Computed values

Calculations on Va_N-Ca_Al in wurtzite aluminum nitride (charge -1, spin 1/2, about C1 symmetry, nucleus: Al with 3 N at 1.88 to 1.92 Å, with the most spin) with DD-PBE0 on HSE06 geometries (remark: the isotropic part lacks core polarization) yield an isotropic ²⁷Al hyperfine coupling a of 376 MHz and an axial ²⁷Al hyperfine coupling b (A∥ = a + 2b) of 26.5 MHz. With B3LYP-D4/C-PCM with 12 explicit outer waters, we obtain for [Y(C3H2O4)2(H2O)5]⁻(aq) (square antiprismatic, singlet, ligand bound by 3 carboxyl O; ligand, in any protonation state: malonate) a mean bond length from Y to the ligand's carboxyl O of 2.349 Å, a mean bond length from Y to water of 2.434 Å, a number of hydrogen bonds donated to the outer waters of 7 and a number of hydrogen bonds accepted from the outer waters of 9. With LAK ΔSCF on r2SCAN geometries, we obtain for a Ga atom (with a share of the trapped electrons; neighbours O at 1.86, 1.91 and 2.05 Å; nearest metal Zn at 2.39 Å; 3.89 Å from the defect) at an O vacancy holding one H (charge -1; as H on metal; the missing O was bonded to 1 In, 1 Ga and 2 Zn; nearest metals Zn at 1.9 Å, Zn at 2.0 Å, Ga at 2.2 Å, In at 2.2 Å and Ga at 3.4 Å) in amorphous multicomponent oxide with In, Ga and Zn cations in a mole ratio of 1:4:1 (remark: not checked against measurements; a learned potential made the glass; metals trap two of the electrons, and in HSE06 such forms are almost never as stable as charge +1; includes a lasting rearrangement of the glass; without the cell's charged background, about 0.2 eV higher per unit of positive charge) a core-level Ga 2p binding-energy shift (relative to its element's mean in the defect-free film) of -0.53 eV. Calculations on the Sr_In defect in zinc-blende indium antimonide [F-43m] (growth conditions Δμ_Sr = 0 eV and Δμ_In = 0 eV, measured from the elemental solids or gases) with r2SCAN+rVV10 with HSE06 band edges (remark: an unsure finite-size correction; not checked against measurements) yield a formation energy with Fermi level at valence band top (charge 0) of 0.30 eV, a formation energy with Fermi level at valence band top (charge -1) of 0.32 eV and a formation energy with Fermi level in mid gap of 0.14 eV. With r2SCAN ΔSCF on r2SCAN+rVV10 geometries, we obtain for an O atom (in C3H7O; bonded to C, and to Hf of the surface) of the adsorbed product of the step Ti(OiPr)4 → Ti(OiPr)3* + OiPr* on clean m-HfO2(-111) (coverage 0.76 × 10¹⁴ cm⁻²) (remark: its lab check passed, but had no case like this; the product may have lower forms) a core-level O 1s binding energy (from the vacuum level of the adsorbate-free surface, calibrated to one measured line) of 535.37 eV, a core-level O 1s binding-energy shift (relative to the substrate's own line) of -0.12 eV, an initial-state part of the O 1s shift (relative to the substrate's own line) of -0.71 eV and a final-state (screening) part of the O 1s shift (relative to the substrate's own line) of 0.59 eV. With r2SCAN+rVV10//rev-vdW-DF2, we obtain for Ru(acac)2(CO)2 adsorbed on Ru(0001) precovered with 13.2 Al per nm² (1.59 nm² cell, acac: acetylacetonate) (remark: the same calculation in rev-vdW-DF2 missed its lab check on clean surfaces; the surface itself rearranges; the search may have missed a lower arrangement of the layer; it binds differently on the clean surface) a change in adsorption energy from the clean surface (positive if weaker) of -0.48 eV. Calculations on the etch step (*C)3SiH + H2O2(g) → (*C)2SiH(OH) + *C(OH) (H2O2 breaking the Si-C back bond) on 4H-SiC(0001), with one H on each top Si atom (0.98 nm² cell) with RPBE//r2SCAN+rVV10 (remark: not checked against measurements; on the hexagonally stacked one of this polytype's two terraces) yield an adsorption energy before reaction (negative if bound) of 0.06 eV. With RPBE//r2SCAN+rVV10, we obtain for the reaction YCl* + F* + SiCl4(g) → YCl2* + SiFCl3(g) at the added Y atom (originally bonded to 6 F) on YF3(010) with one added YF3 unit (1.66 nm² surface cell) (remark: not checked against measurements) a reaction energy of the ligand's uptake of 0.06 eV.